DFT results

According to HISS, Pb$_2$TeBr$_2$ (R$\bar{3}$m, rhombohedral) (constrained to the Pb$_2$SeBr$_2$ lattice) has a theoretical band gap of 2.4 eV.

According to DFT-HSE06, LaS2 (C2/m) has a theoretical band gap of 2.7 eV.